Simulation summary

Q: What does LAK on r²SCAN geometries give for an In atom (bonded to 5 O; 3.75 Å from the defect) at an O vacancy (charge +2; the missing O was bonded to 1 In and 3 Zn; nearest metals Zn at 2.2 Å, Zn at 2.6 Å, In at 2.7 Å, Zn at 2.7 Å and Zn at 3.3 Å) in a-InGaZnO (In:Ga:Zn = 3:1:1) (remark: such values missed their lab check, which had only other elements; a learned potential made the glass)?
A: The ¹¹⁵In NMR quadrupolar coupling parameter C_Q is 189 MHz.

Task: estimate the r²SCAN with HSE06 band edges result for a H interstitial (Hᵢ) in zinc indium gallium oxide ZnInGaO₄ (R3m) (remark: a lower state may be missing).
Answer: most positive stable charge 1 e and q_min (lowest stable charge state) 0.00 e

Task: estimate the RPBE result for a periodically ordered alloy containing 1 Pb_Ge per 16 Ge lattice sites in Ge (Fd3̄m) (cell formula Ge₁₅Pb, SG F4̄3m, charge 0, tensile axis [111], other σij = 0) (remark: not checked against measurements; earlier instabilities weren't tested).
Answer: ideal strength in tension (first peak of the true stress vs. strain curve) 8.96 GPa, ε_eng at peak tensile stress 15 % and Δσ_ideal/σ_ideal(pure host) -17.8 %

Q: What does r²SCAN+rVV10 give for a C atom (bonded to F and 2 C, and to Hf of the surface) of intact adsorbed hexafluorobutadiene on (1̄11)-oriented monoclinic HfO₂ after surface hydroxylation (2.3 × 10¹⁴ terminal and 2.3 × 10¹⁴ bridging OH groups/cm²) (surface coverage 0.76 nm⁻²) (remark: a bond of the surface opens)?
A: The d(C–F) is 1.42 Å, the shortest C-C bond distance is 1.47 Å, the longest C–C bond is 1.55 Å, the carbon–hafnium bond distance to the surface is 2.37 Å and the height relative to the topmost heavy atom of the surface before adsorption is 0.8 Å.

Q: What does RPBE//rev-vdW-DF2 give for Mo(CH3C(CH2)(CH3)N)((CH3)3CN) adsorbed on Si-terminated hexagonal MoSi2(10-11) (remark: the same calculation in rev-vdW-DF2 missed its lab check)?
A: The E_f (vs. Mo(s), CH₄(g), NH₃(g), H₂(g)) is 8.24 eV.

Task: estimate the r²SCAN-D4//PBE0-D3(BJ) result for the gas-phase reaction SiI3N(CH3)2 → SiI3NCH3 + CH3 (remark: not checked against measurements; a structure keeps a stray imaginary mode).
Answer: enthalpy change for the reaction at 298 K 315.3 kJ/mol

Q: What does r²SCAN + a Boltzmann size-effect model give for tetragonal Al₃Zr ((111) surface on top, [11̄0] current flow, single-crystal, purely diffuse surfaces, Strukturbericht D0_23) (remark: not checked against measurements; its bulk resistivity comes from a calculation that missed its lab check)?
A: The resistivity at 295 K for a film thickness of 5 nm is 20.8 micro-ohm cm, the resistivity at 295 K for a film thickness of 10 nm is 15.5 micro-ohm cm and the resistivity at 295 K for a film thickness of 20 nm is 12.2 micro-ohm cm.

Q: What does transition-state theory on rev-vdW-DF2//r²SCAN+rVV10 give for the reaction MoO2Br2 → MoO2Br2* (in which the surface's Si-N bond parts) at a full inhibitor layer of acetic acid (bound by AcOH + NH2* → C2H3O2* + NH3; 4.3 per nm²) on a-Si₃N₄ surface bearing 4.3 NH₂ groups and 4.3 NH groups per nm² (1.16 nm² surface unit cell, gas-phase pressure of 10 Pa) (remark: not checked against measurements; its edge-sharing tetrahedra may be unusually reactive; one patch of a glass that a learned potential made; the slab has a lower form; with estimated vibrations)?
A: The Arrhenius activation energy for reaction from the adsorbed state (400 °C) is 1.02 eV, the log10[k(400 °C)/s⁻¹] for the adsorbed precursor state reacting is 4.8, the log10 kr (reverse reaction, kr in s⁻¹) at 400 °C is 4.4 and the log10 of the forward turnover frequency in s⁻¹ at 400 °C, neglecting the reverse reaction is -3.2.

Q: What does ωB97M-V/SMD//B3LYP-D4 with no outer waters give for aqueous [Zn(C2H3N3)(H2O)5]²⁺ (octahedral, singlet, ligand bound by 1 ring N, protonated at ring N; ligand, in any protonation state: 1,2,3-triazole)?
A: The IAO charge on Zn is 1.56 e, the intrinsic atomic orbital charge on the 1,2,3-triazole ligand is 0.12 e, the average intrinsic atomic orbital (IAO) charge per coordinated water molecule is 0.06 e and the q_IAO(most positive H) is 0.435 e.

Q: What does binary-encounter-Bethe (BEB) theory on Hartree-Fock orbitals with an ωB97M-V threshold give for gaseous SnMe (name: methyltin) (remark: not checked against measurements)?
A: The total ionisation cross section σ_ion for 50 eV electrons is 8.31 Å², the total ionisation cross section σ_ion for 70 eV electrons is 8.07 Å², the total ionisation cross section σ_ion for 100 eV electrons is 7.32 Å², the total ionisation cross section σ_ion for 200 eV electrons is 5.29 Å², the total ionisation cross section σ_ion for 500 eV electrons is 2.90 Å² and the total ionisation cross section σ_ion for 1000 eV electrons is 1.71 Å².

Q: What does rev-vdW-DF2 give for Ir_3/Cl:Si(100)-(2×1), each dimer atom singly Cl-capped (energetically lowest form found, including reactive binding to the surface) (remark: the same calculation in r2SCAN+rVV10 missed its lab check; an atom lies within the surface; may include a change of the surface itself; includes the cost of raising sunken adatoms to the surface; it reacts with the surface, and a lower structure may well be missing)?
A: The per-atom dissociation energy of the supported cluster into isolated adatoms is 0.51 eV.

Q: What does DFT (PBEsol) give for vacancies created by randomly removing Ni atoms in Ni₂Al₃ intermetallic (P3̄m1) (concentration 8% on the nickel sublattice, 3.0 per 100 sites overall)?
A: The shortest Ni–Ni distance is 2.65 Å, the shortest Ni–Al distance is 2.38 Å and the shortest Al–Al distance is 2.69 Å.